Simulation summary

With HSE06, we obtain for a substitutional chromium impurity at the aluminum site (Cr(Al)) in a-Zr–Al–O (18.2 at.% Zr, 18.2 at.% Al and 63.6 at.% O) (mean over sites) (remark: this method failed its lab check; a learned potential made the glass) an effective correlation energy U for charge state +1 of 0.96 eV and an effective correlation energy U for charge state 0 of 2.09 eV.
With HSE06, we obtain for the silver interstitial (Agᵢ) in a-Al–N–O (42.9 at.% Al, 14.3 at.% N and 42.9 at.% O) (mean over sites) (remark: this method failed its lab check in oxides; a learned potential made the glass) an effective correlation energy U for charge state 0 of -0.32 eV.
With HSE06, we obtain for interstitial Co in amorphous ZnSnO3 (mean over sites) (remark: this method failed its lab check; a learned potential made the glass) an effective correlation energy U for charge state +3 of 1.03 eV.
With HSE06, we obtain for the gold interstitial (Auᵢ) in a-Hf–Si–O (16.7 at.% Hf, 16.7 at.% Si and 66.7 at.% O) (mean over sites) (remark: this method failed its lab check; a learned potential made the glass) an effective correlation energy U for charge state +1 of 2.77 eV and an effective correlation energy U for charge state 0 of -0.66 eV.
Calculations on the cobalt interstitial (Coᵢ) in a-Ta–O (28.6 at.% Ta and 71.4 at.% O) (mean over sites) with HSE06 (remark: this method failed its lab check; a learned potential made the glass; only 3 of 6 sites gave a value) yield an effective correlation energy U for charge state +1 of 0.74 eV.
Calculations on the platinum interstitial (Ptᵢ) in a-Zr–O (33.3 at.% Zr and 66.7 at.% O) (mean over sites) with HSE06 (remark: this method failed its lab check; a learned potential made the glass) yield an effective correlation energy U for charge state +2 of 2.30 eV, an effective correlation energy U for charge state +1 of -0.97 eV and an effective correlation energy U for charge state 0 of 2.10 eV.
Calculations on the silver interstitial (Agᵢ) in a-La–Al–O (20 at.% La, 20 at.% Al and 60 at.% O) (mean over sites) with HSE06 (remark: this method failed its lab check; a learned potential made the glass; only 3 of 6 sites gave a value) yield an effective correlation energy U for charge state +2 of 0.31 eV.